Relaxed structures from a DFT study of Au at the Σ3 (112)[1-10] symmetric tilt grain boundary in fcc Cu

They can include metastable forms and reference structures, such as a clean host or a free molecule. Learned potentials proposed many of the starting structures, and made any amorphous part.

A periodic cell (AuCu231), relaxed in r2SCAN with the first 20 atoms held:
232
Lattice="5.0567 6.1932 0 -5.0567 6.1932 0 0 0 42.5377" pbc="T T T"
Cu 0 0.061 0.922
Cu -1.264 4.151 0.874
Cu 1.264 4.15 0.874
Cu -2.528 6.254 0.922
Cu 0 6.254 0.922
Cu 2.528 6.254 0.922
Cu -1.264 10.344 0.874
Cu 1.264 10.344 0.874
Cu -2.529 3.63 40.982
Cu 0 3.63 40.982
Cu 2.529 3.63 40.982
Cu 0 9.823 40.982
Cu -3.793 5.758 41.424
Cu -1.264 5.758 41.424
Cu 1.264 5.758 41.424
Cu 3.793 5.758 41.424
Cu -1.264 1.926 42.401
Cu 1.264 1.926 42.401
Cu -1.264 8.119 42.401
Cu 1.264 8.119 42.401
Cu 0.001 2.325 2.021
Cu -2.527 8.518 2.021
Cu 0.002 8.518 2.021
Cu 2.53 8.518 2.021
Cu -3.791 6.571 2.951
Cu -1.262 6.571 2.952
Cu 1.266 6.571 2.952
Cu 3.794 6.571 2.951
Cu -2.525 4.486 3.236
Cu 0.003 4.486 3.237
Cu 2.531 4.486 3.237
Cu 0.003 10.679 3.237
Cu -1.262 2.518 4.203
Cu 1.267 2.518 4.203
Cu -1.262 8.712 4.203
Cu 1.267 8.712 4.203
Cu 0.001 0.463 5.02
Cu -2.527 6.657 5.021
Cu 0.001 6.657 5.021
Cu 2.53 6.656 5.021
Cu -1.263 4.592 5.549
Cu 1.265 4.592 5.549
Cu 1.265 10.785 5.55
Cu -1.263 10.785 5.55
Cu 0.001 2.554 6.385
Cu -2.528 8.747 6.386
Cu 0.001 8.747 6.386
Cu 2.529 8.747 6.386
Cu -3.793 6.674 7.145
Cu -1.265 6.673 7.145
Cu 1.264 6.673 7.145
Cu 3.792 6.674 7.145
Cu -2.531 4.612 7.789
Cu -0.002 4.612 7.789
Cu 2.526 4.612 7.79
Cu -0.002 10.805 7.79
Cu -1.266 2.556 8.567
Cu 1.262 2.556 8.567
Cu -1.266 8.749 8.567
Cu 1.262 8.749 8.567
Cu -0.003 0.486 9.305
Cu -2.532 6.68 9.304
Cu -0.002 6.68 9.304
Cu 2.526 6.68 9.305
Cu -1.268 4.618 9.994
Cu 1.26 4.618 9.996
Cu -1.268 10.811 9.997
Cu 1.26 10.811 9.996
Cu -0.005 2.556 10.75
Cu 2.525 8.749 10.75
Cu -2.533 8.749 10.75
Cu -0.004 8.749 10.75
Cu -3.799 6.684 11.479
Cu -1.269 6.684 11.477
Cu 1.26 6.684 11.479
Cu 3.787 6.684 11.481
Cu -2.534 4.62 12.185
Cu -0.007 4.62 12.185
Cu 2.522 4.62 12.188
Cu -0.005 10.813 12.188
Cu -1.271 2.556 12.939
Cu 1.255 2.556 12.938
Cu 1.26 8.749 12.938
Cu -1.27 8.751 12.936
Cu -0.008 0.493 13.662
Cu -2.535 6.686 13.655
Cu -0.007 6.686 13.655
Cu 2.522 6.686 13.662
Cu -1.272 4.62 14.369
Cu 1.252 4.62 14.368
Cu -1.272 10.815 14.37
Cu 1.261 10.814 14.368
Cu -0.012 2.557 15.139
Cu -2.54 8.75 15.128
Cu -0.006 8.75 15.128
Cu 2.523 8.751 15.139
Cu -3.799 6.691 15.836
Cu -1.273 6.687 15.831
Cu 1.252 6.691 15.836
Cu 3.783 6.694 15.846
Cu 2.508 4.623 16.534
Cu 0 10.816 16.534
Cu -2.533 4.621 16.55
Cu -0.016 4.621 16.55
Cu 1.245 2.558 17.338
Cu -1.275 8.743 17.32
Cu 1.263 8.751 17.338
Cu -1.274 2.561 17.369
Cu -0.004 0.507 18.011
Cu -2.536 6.688 18.006
Cu -0.014 6.688 18.007
Cu 2.511 6.701 18.011
Cu -1.276 10.819 18.644
Cu -1.276 4.618 18.735
Cu 1.243 4.611 18.718
Cu 1.262 10.805 18.717
Cu -2.578 8.735 19.543
Cu 0.026 8.735 19.542
Cu -0.021 2.566 19.66
Cu 2.527 8.759 19.66
Cu -3.8 6.65 20.145
Cu 1.25 6.651 20.145
Cu 3.782 6.657 20.138
Cu -1.275 6.683 20.16
Cu -1.275 4.228 21.122
Cu 1.192 4.206 21.122
Au -1.275 10.309 21.126
Cu 1.316 10.398 21.122
Cu -2.546 6.087 22.145
Cu -0.006 6.088 22.145
Cu -1.278 2.029 22.209
Cu 2.499 6.127 22.168
Cu 0.006 12.319 22.168
Cu 1.258 2.014 22.264
Cu 1.243 8.207 22.265
Cu -1.278 8.115 22.497
Cu -2.53 3.902 23.33
Cu -0.025 3.902 23.33
Cu 2.478 3.901 23.391
Cu 0.023 10.094 23.391
Cu -3.795 5.914 24.218
Cu -1.277 5.926 24.206
Cu 1.24 5.914 24.218
Cu 3.779 5.906 24.214
Cu -0.018 1.791 24.617
Cu 2.519 7.984 24.617
Cu -2.555 7.984 24.7
Cu 0 7.984 24.7
Cu -1.277 3.803 25.524
Cu 1.234 3.8 25.542
Cu -1.278 9.994 25.548
Cu 1.268 9.993 25.543
Cu -2.536 5.866 26.32
Cu -0.017 5.866 26.32
Cu 2.513 5.864 26.31
Cu -0.009 12.057 26.31
Cu -1.275 1.732 26.9
Cu 1.245 1.73 26.923
Cu -1.275 7.923 26.939
Cu 1.261 7.923 26.923
Cu -2.535 3.775 27.719
Cu -0.016 3.775 27.719
Cu 2.514 3.775 27.719
Cu -0.007 9.968 27.719
Cu -3.803 5.839 28.46
Cu -1.274 5.839 28.468
Cu 1.254 5.84 28.46
Cu 3.783 5.841 28.453
Cu -0.012 1.704 29.134
Cu -2.54 7.897 29.141
Cu -0.006 7.897 29.141
Cu 2.523 7.897 29.134
Cu -1.273 3.757 29.9
Cu 1.254 3.758 29.898
Cu -1.273 9.951 29.895
Cu 1.257 9.951 29.898
Cu -2.537 5.818 30.63
Cu -0.007 5.818 30.63
Cu 2.522 5.819 30.625
Cu -0.008 12.012 30.626
Cu -1.271 1.683 31.333
Cu 1.256 1.683 31.332
Cu -1.271 7.877 31.333
Cu 1.259 7.877 31.332
Cu -2.535 3.74 32.081
Cu -0.006 3.74 32.081
Cu 2.522 3.74 32.078
Cu -0.006 9.933 32.078
Cu -3.799 5.798 32.805
Cu -1.27 5.798 32.806
Cu 1.26 5.798 32.805
Cu 3.787 5.798 32.803
Cu -0.005 1.665 33.517
Cu -2.533 7.859 33.516
Cu -0.004 7.858 33.516
Cu 2.524 7.858 33.517
Cu -1.268 3.722 34.269
Cu 1.26 3.722 34.268
Cu -1.268 9.915 34.267
Cu 1.26 9.915 34.268
Cu -2.532 5.78 34.982
Cu -0.003 5.78 34.982
Cu 2.526 5.78 34.982
Cu -0.004 11.973 34.982
Cu -1.267 1.648 35.694
Cu 1.262 1.648 35.694
Cu -1.267 7.841 35.693
Cu 1.262 7.841 35.693
Cu -2.531 3.704 36.468
Cu -0.002 3.704 36.468
Cu 2.526 3.704 36.467
Cu -0.002 9.898 36.467
Cu -3.794 5.758 37.154
Cu -1.266 5.758 37.154
Cu 1.263 5.758 37.154
Cu 3.791 5.758 37.154
Cu 0 1.631 37.861
Cu -2.529 7.825 37.861
Cu -0.001 7.825 37.861
Cu 2.528 7.825 37.861
Cu -1.264 3.684 38.689
Cu 1.264 3.684 38.689
Cu -1.264 9.877 38.688
Cu 1.264 9.877 38.689
Cu -2.528 5.733 39.31
Cu 0 5.733 39.31
Cu 2.529 5.733 39.31
Cu 0 11.926 39.31
Cu -1.263 1.613 40.016
Cu 1.266 1.613 40.016
Cu -1.263 7.806 40.016
Cu 1.266 7.806 40.016

A periodic cell (AuCu231), relaxed in r2SCAN with the first 20 atoms held:
232
Lattice="5.0567 6.1932 0 -5.0567 6.1932 0 0 0 42.5377" pbc="T T T"
Cu 0 0.061 0.922
Cu -1.264 4.151 0.874
Cu 1.264 4.15 0.874
Cu -2.528 6.254 0.922
Cu 0 6.254 0.922
Cu 2.528 6.254 0.922
Cu -1.264 10.344 0.874
Cu 1.264 10.344 0.874
Cu -2.529 3.63 40.982
Cu 0 3.63 40.982
Cu 2.529 3.63 40.982
Cu 0 9.823 40.982
Cu -3.793 5.758 41.424
Cu -1.264 5.758 41.424
Cu 1.264 5.758 41.424
Cu 3.793 5.758 41.424
Cu -1.264 1.926 42.401
Cu 1.264 1.926 42.401
Cu -1.264 8.119 42.401
Cu 1.264 8.119 42.401
Cu 0.001 2.33 2.022
Cu -2.527 8.523 2.022
Cu 0.001 8.523 2.022
Cu 2.53 8.523 2.022
Cu -3.791 6.584 2.956
Cu -1.263 6.584 2.956
Cu 1.266 6.584 2.956
Cu 3.794 6.584 2.956
Cu -2.526 4.499 3.23
Cu 0.003 4.499 3.231
Cu 2.531 4.499 3.231
Cu 0.003 10.692 3.231
Cu -1.262 2.54 4.205
Cu 1.266 2.54 4.205
Cu -1.262 8.733 4.205
Cu 1.266 8.734 4.205
Cu 0.001 0.493 5.027
Cu -2.527 6.687 5.027
Cu 0.001 6.687 5.027
Cu 2.529 6.686 5.027
Cu -1.264 4.622 5.546
Cu 1.264 4.622 5.547
Cu -1.264 10.816 5.547
Cu 1.264 10.816 5.547
Cu 0 2.59 6.388
Cu -2.529 8.783 6.389
Cu 0 8.783 6.389
Cu 2.528 8.783 6.388
Cu -3.795 6.714 7.151
Cu -1.266 6.713 7.151
Cu 1.263 6.714 7.151
Cu 3.791 6.713 7.151
Cu -2.532 4.654 7.79
Cu -0.003 4.654 7.79
Cu 2.525 4.654 7.791
Cu -0.004 10.847 7.791
Cu -1.268 2.602 8.571
Cu 1.26 2.602 8.572
Cu -1.268 8.795 8.573
Cu 1.262 8.795 8.572
Cu -0.005 0.536 9.312
Cu -2.534 6.729 9.31
Cu -0.004 6.729 9.31
Cu 2.524 6.729 9.312
Cu -3.799 4.669 9.999
Cu -1.27 4.669 9.998
Cu 1.258 4.669 9.999
Cu 3.787 4.669 10.001
Cu -0.008 2.61 10.757
Cu -2.536 8.804 10.756
Cu -0.005 8.804 10.757
Cu 2.524 8.804 10.757
Cu -3.801 6.742 11.488
Cu -1.271 6.742 11.483
Cu 1.258 6.742 11.488
Cu 3.785 6.742 11.492
Cu -2.535 4.679 12.189
Cu -0.009 4.679 12.189
Cu 2.519 4.68 12.192
Cu -0.007 10.873 12.192
Cu 1.252 2.62 12.947
Cu -1.273 8.813 12.943
Cu 1.259 8.813 12.947
Cu -1.273 2.619 12.954
Cu -0.009 0.56 13.676
Cu -2.537 6.752 13.664
Cu -0.011 6.752 13.664
Cu 2.518 6.753 13.676
Cu -3.796 4.691 14.372
Cu -1.275 4.687 14.374
Cu 1.246 4.691 14.372
Cu 3.782 4.691 14.372
Cu -2.542 8.82 15.137
Cu -0.008 8.82 15.137
Cu -0.011 2.629 15.159
Cu 2.518 8.822 15.159
Cu -1.276 6.756 15.842
Cu -3.797 6.772 15.853
Cu 1.245 6.772 15.853
Cu 3.781 6.769 15.861
Cu 2.487 4.7 16.52
Cu 0.016 10.893 16.52
Cu -2.533 4.696 16.554
Cu -0.02 4.696 16.554
Cu -1.277 8.772 17.325
Cu -1.277 2.644 17.386
Cu 1.258 2.639 17.382
Cu 1.244 8.831 17.382
Cu 0.01 0.626 18.03
Cu -2.538 6.771 18.034
Cu -0.018 6.77 18.034
Cu 2.491 6.819 18.03
Cu -3.737 4.682 18.737
Cu -1.279 4.682 18.736
Cu 1.179 4.683 18.737
Au 3.778 4.674 18.779
Cu -0.013 2.662 19.707
Cu 2.512 8.855 19.707
Cu -2.565 8.792 19.758
Cu 0.007 8.792 19.758
Cu -3.812 6.702 20.172
Cu -1.278 6.688 20.171
Cu 1.255 6.703 20.172
Cu 3.778 6.791 20.214
Cu -1.279 4.334 21.141
Cu 1.252 4.342 21.146
Cu 1.248 10.535 21.146
Cu -1.279 10.509 21.255
Cu -0.011 0.013 22.224
Cu -1.282 2.119 22.19
Cu 1.248 2.115 22.156
Cu -2.548 6.194 22.208
Cu -0.012 6.194 22.208
Cu 2.508 6.207 22.223
Cu -1.282 8.28 22.201
Cu 1.245 8.308 22.157
Cu -2.546 3.939 23.315
Cu -0.018 3.939 23.315
Cu 2.5 3.928 23.338
Cu -0.006 10.121 23.339
Cu -1.282 5.885 24.244
Cu -3.807 5.881 24.253
Cu 1.244 5.881 24.253
Cu 3.775 5.877 24.252
Cu -0.018 1.773 24.534
Cu 2.509 7.966 24.534
Cu -2.549 7.963 24.551
Cu -0.017 7.963 24.551
Cu -1.282 3.74 25.501
Cu 1.242 3.737 25.51
Cu -1.282 9.93 25.513
Cu 1.25 9.931 25.511
Cu -2.543 5.791 26.324
Cu -0.019 5.791 26.324
Cu 2.511 5.79 26.324
Cu -0.016 11.983 26.324
Cu -1.28 1.662 26.851
Cu 1.247 1.661 26.856
Cu -1.28 7.854 26.861
Cu 1.249 7.854 26.857
Cu -2.542 3.697 27.692
Cu -0.018 3.697 27.692
Cu 2.512 3.697 27.694
Cu -0.014 9.89 27.694
Cu 3.778 5.769 28.45
Cu -3.806 5.769 28.451
Cu -1.278 5.769 28.452
Cu 1.249 5.769 28.451
Cu -0.013 1.636 29.097
Cu -2.541 7.83 29.099
Cu -0.012 7.83 29.099
Cu 2.517 7.83 29.097
Cu -1.277 3.691 29.877
Cu 1.251 3.691 29.876
Cu -1.276 9.884 29.876
Cu 1.253 9.884 29.876
Cu -2.54 5.758 30.614
Cu -0.011 5.758 30.614
Cu 2.517 5.758 30.613
Cu -0.011 11.951 30.613
Cu -1.274 1.626 31.306
Cu 1.254 1.626 31.306
Cu -1.274 7.819 31.307
Cu 1.255 7.819 31.306
Cu -2.538 3.686 32.062
Cu -0.009 3.686 32.062
Cu 2.519 3.686 32.061
Cu -0.009 9.879 32.062
Cu -3.801 5.749 32.79
Cu -1.273 5.749 32.791
Cu 1.256 5.749 32.79
Cu 3.784 5.749 32.79
Cu -0.007 1.62 33.498
Cu -2.536 7.813 33.498
Cu -0.007 7.813 33.498
Cu 2.521 7.813 33.498
Cu -1.271 3.681 34.254
Cu 1.258 3.681 34.254
Cu -1.271 9.874 34.254
Cu 1.257 9.874 34.254
Cu -2.534 5.743 34.971
Cu -0.005 5.743 34.971
Cu 2.523 5.743 34.971
Cu -0.006 11.936 34.971
Cu -1.269 1.615 35.682
Cu 1.26 1.615 35.682
Cu -1.269 7.809 35.682
Cu 1.26 7.808 35.682
Cu -2.532 3.677 36.457
Cu -0.004 3.676 36.457
Cu 2.524 3.676 36.457
Cu -0.004 9.87 36.457
Cu -3.796 5.734 37.147
Cu -1.267 5.734 37.147
Cu 1.261 5.734 37.147
Cu 3.79 5.734 37.147
Cu -0.002 1.611 37.855
Cu -2.53 7.805 37.855
Cu -0.002 7.805 37.855
Cu 2.526 7.805 37.855
Cu -1.266 3.67 38.682
Cu 1.263 3.67 38.682
Cu -1.265 9.863 38.682
Cu 1.263 9.863 38.681
Cu -2.529 5.722 39.307
Cu -0.001 5.722 39.307
Cu 2.528 5.722 39.307
Cu -0.001 11.915 39.307
Cu -1.264 1.607 40.014
Cu 1.265 1.607 40.014
Cu -1.264 7.8 40.014
Cu 1.265 7.8 40.014

A periodic cell (AuCu231), relaxed in r2SCAN with the first 20 atoms held:
232
Lattice="5.0567 6.1932 0 -5.0567 6.1932 0 0 0 42.5377" pbc="T T T"
Cu 0 0.061 0.922
Cu -1.264 4.151 0.874
Cu 1.264 4.15 0.874
Cu -2.528 6.254 0.922
Cu 0 6.254 0.922
Cu 2.528 6.254 0.922
Cu -1.264 10.344 0.874
Cu 1.264 10.344 0.874
Cu -2.529 3.63 40.982
Cu 0 3.63 40.982
Cu 2.529 3.63 40.982
Cu 0 9.823 40.982
Cu -3.793 5.758 41.424
Cu -1.264 5.758 41.424
Cu 1.264 5.758 41.424
Cu 3.793 5.758 41.424
Cu -1.264 1.926 42.401
Cu 1.264 1.926 42.401
Cu -1.264 8.119 42.401
Cu 1.264 8.119 42.401
Cu 0.001 2.331 2.022
Cu -2.527 8.524 2.021
Cu 0.001 8.525 2.022
Cu 2.53 8.525 2.021
Cu -3.791 6.588 2.957
Cu -1.263 6.588 2.957
Cu 1.266 6.588 2.957
Cu 3.794 6.588 2.957
Cu -2.525 4.503 3.226
Cu 0.003 4.503 3.226
Cu 2.531 4.503 3.226
Cu 0.003 10.697 3.226
Cu -1.262 2.548 4.203
Cu 1.266 2.548 4.203
Cu -1.262 8.741 4.203
Cu 1.266 8.741 4.203
Cu 0.001 0.504 5.026
Cu -2.527 6.697 5.026
Cu 0.001 6.697 5.026
Cu 2.53 6.697 5.026
Cu -1.264 4.633 5.542
Cu 1.265 4.633 5.542
Cu -1.264 10.826 5.542
Cu 1.265 10.826 5.542
Cu 0 2.603 6.387
Cu -2.528 8.796 6.387
Cu 0 8.796 6.387
Cu 2.529 8.796 6.387
Cu -3.793 6.728 7.148
Cu -1.265 6.727 7.149
Cu 1.263 6.727 7.148
Cu 3.792 6.727 7.148
Cu -2.531 4.668 7.787
Cu -0.002 4.668 7.787
Cu 2.526 4.668 7.787
Cu -0.003 10.861 7.787
Cu -1.267 2.617 8.57
Cu 1.262 2.617 8.57
Cu -1.267 8.81 8.57
Cu 1.261 8.81 8.57
Cu -0.004 0.551 9.306
Cu -2.532 6.745 9.308
Cu -0.004 6.745 9.308
Cu 2.525 6.745 9.306
Cu -3.798 4.686 9.996
Cu -1.269 4.686 9.996
Cu 1.26 4.686 9.996
Cu 3.788 4.686 9.995
Cu -0.004 2.629 10.754
Cu -2.533 8.822 10.756
Cu -0.006 8.822 10.756
Cu 2.522 8.822 10.754
Cu -3.799 6.76 11.481
Cu -1.27 6.76 11.483
Cu 1.259 6.76 11.481
Cu 3.787 6.76 11.479
Cu -2.537 4.699 12.188
Cu -0.006 4.699 12.188
Cu 2.523 4.698 12.189
Cu -0.009 10.891 12.189
Cu -1.272 2.64 12.94
Cu 1.258 2.64 12.947
Cu 1.256 8.833 12.947
Cu -1.272 8.834 12.952
Cu -0.011 0.579 13.658
Cu -2.539 6.773 13.661
Cu -0.006 6.773 13.66
Cu 2.522 6.772 13.658
Cu -3.805 4.71 14.373
Cu -1.273 4.71 14.367
Cu 1.258 4.71 14.373
Cu 3.783 4.709 14.38
Cu -0.011 2.651 15.141
Cu 2.521 8.844 15.141
Cu -2.54 8.845 15.156
Cu -0.008 8.845 15.156
Cu -3.814 6.79 15.831
Cu -1.274 6.789 15.829
Cu 1.265 6.789 15.831
Cu 3.782 6.787 15.84
Cu -2.541 4.717 16.538
Cu -0.01 4.718 16.538
Cu 2.518 4.723 16.559
Cu -0.012 10.916 16.559
Cu -1.276 2.653 17.359
Cu 1.241 2.672 17.372
Cu -1.276 8.86 17.378
Cu 1.264 8.865 17.372
Cu -0.022 0.617 18.015
Cu -2.576 6.801 17.957
Cu 0.024 6.801 17.957
Cu 2.526 6.81 18.015
Cu -3.8 4.738 18.721
Cu -1.277 4.675 18.691
Cu 1.247 4.737 18.721
Cu 3.78 4.741 18.733
Cu -0.02 2.705 19.691
Cu 2.523 8.898 19.691
Cu -2.577 8.963 19.658
Cu 0.024 8.963 19.657
Cu -3.866 6.77 20.16
Au -1.276 6.786 20.16
Cu 1.313 6.769 20.16
Cu 3.78 6.758 20.168
Cu 1.252 4.405 21.133
Cu -1.277 10.568 21.148
Cu 1.25 10.598 21.133
Cu -1.277 4.36 21.154
Cu -1.282 2.157 22.146
Cu 1.24 2.177 22.131
Cu 1.254 8.37 22.131
Cu -0.022 0.058 22.231
Cu 2.521 6.251 22.231
Cu -2.583 6.246 22.274
Cu 0.025 6.246 22.275
Cu -1.281 8.358 22.274
Cu -2.544 3.975 23.317
Cu -0.018 3.974 23.317
Cu 2.501 3.985 23.318
Cu -0.006 10.178 23.318
Cu -3.819 5.905 24.287
Cu -1.281 5.909 24.279
Cu 1.257 5.905 24.287
Cu 3.776 5.908 24.273
Cu -0.021 1.803 24.511
Cu -2.555 7.994 24.53
Cu -0.01 7.994 24.53
Cu 2.512 7.996 24.511
Cu -1.282 3.75 25.505
Cu 1.243 3.748 25.509
Cu -1.282 9.944 25.502
Cu 1.249 9.942 25.509
Cu -2.546 5.792 26.344
Cu -0.017 5.792 26.344
Cu 2.514 5.789 26.345
Cu -0.02 11.982 26.345
Cu -1.281 1.665 26.841
Cu 1.246 1.664 26.844
Cu -1.28 7.859 26.844
Cu 1.25 7.857 26.844
Cu -2.544 3.694 27.694
Cu -0.017 3.694 27.694
Cu 2.513 3.693 27.693
Cu -0.016 9.886 27.693
Cu -3.808 5.766 28.461
Cu -1.279 5.766 28.462
Cu 1.25 5.766 28.462
Cu 3.778 5.766 28.463
Cu -0.013 1.634 29.094
Cu -2.542 7.827 29.094
Cu -0.012 7.827 29.094
Cu 2.516 7.827 29.094
Cu -1.277 3.687 29.879
Cu 1.252 3.687 29.878
Cu -1.277 9.88 29.878
Cu 1.251 9.88 29.878
Cu -2.54 5.755 30.618
Cu -0.011 5.755 30.618
Cu 2.517 5.755 30.619
Cu -0.011 11.948 30.619
Cu -1.274 1.623 31.306
Cu 1.254 1.623 31.305
Cu -1.274 7.816 31.305
Cu 1.254 7.817 31.305
Cu -2.538 3.683 32.064
Cu -0.009 3.683 32.064
Cu 2.519 3.683 32.064
Cu -0.01 9.876 32.064
Cu -3.801 5.747 32.793
Cu -1.273 5.747 32.793
Cu 1.255 5.747 32.793
Cu 3.784 5.747 32.793
Cu -0.007 1.618 33.499
Cu -2.536 7.811 33.498
Cu -0.007 7.811 33.498
Cu 2.521 7.811 33.499
Cu -1.271 3.679 34.255
Cu 1.257 3.679 34.255
Cu -1.271 9.872 34.255
Cu 1.257 9.872 34.255
Cu -2.534 5.741 34.972
Cu -0.006 5.741 34.972
Cu 2.523 5.741 34.972
Cu -0.006 11.934 34.972
Cu -1.269 1.614 35.683
Cu 1.259 1.614 35.682
Cu -1.269 7.807 35.682
Cu 1.259 7.807 35.682
Cu -2.533 3.675 36.458
Cu -0.004 3.675 36.458
Cu 2.524 3.675 36.458
Cu -0.004 9.868 36.458
Cu -3.796 5.733 37.148
Cu -1.267 5.733 37.148
Cu 1.261 5.733 37.148
Cu 3.789 5.733 37.148
Cu -0.002 1.61 37.855
Cu -2.53 7.803 37.855
Cu -0.002 7.803 37.855
Cu 2.526 7.804 37.855
Cu -1.266 3.669 38.682
Cu 1.263 3.669 38.682
Cu -1.266 9.863 38.682
Cu 1.263 9.863 38.682
Cu -2.529 5.721 39.308
Cu -0.001 5.721 39.308
Cu 2.528 5.721 39.308
Cu -0.001 11.914 39.308
Cu -1.264 1.606 40.014
Cu 1.265 1.606 40.014
Cu -1.264 7.8 40.014
Cu 1.264 7.8 40.014
